Computed values

GGA-PBEsol run on lutetium(III) selenide (Lu2Se3) [Immm], (010) surface plane, thickness t = 11.0 Å finished: surface energy = 0.44 J/m2
GGA-PBE run on sodium bismuth fluoride (NaBiF4) [R-3m], (11-20) surface plane, thickness t = 8.0 Å (remark: doubtful: it includes the strain energy of another functional's geometry) finished: surface energy = 0.26 J/m2
MACE-MPA-0 (machine-learned potential) run on (010) ScVGe2Si2 surface [Amm2], thickness t = 7.3 Å finished: surface energy = 1.24 J/m2
SevenNet-0 (machine-learned potential) run on (010) YSc2N3 surface [Immm], thickness t = 4.6 Å finished: surface energy = 1.03 J/m2
GGA-PBEsol run on (010) La2PtAuAl6 surface [Cm], thickness t = 4.3 Å finished: surface energy = 1.44 J/m2
EAM (force field) run on Fe5Co4Ni [P4/mmm], (110) surface, 7.9 Å film finished: surface energy = 1.72 J/m2
CHGNet 0.3.0 (machine-learned potential) run on (111) bcc molybdenum surface, thickness t = 4.6 Å finished: surface energy = 2.48 J/m2 [observed: Mo (Im-3m): mean surface energy 1.96 J/m² (at melting point)]
LDA run on (11-20) Sn2SiC surface [R3m], thickness t = 7.7 Å finished: surface energy = 0.76 J/m2